First-principles data

Calculations on ScZrGa2 (I4_1md) with DFT-PBE yield a formation enthalpy of -0.6 eV/atom.